PBEsol predicts that the (110) face of antifluorite K2PtCl6 (Fm-3m) (thickness t = 6.9 Å) has a mean distance to the nearest neighbour of 2.509 Å, a distance between the film's outermost nuclei of 6.447 Å and a shortest distance between two atoms of 2.309 Å.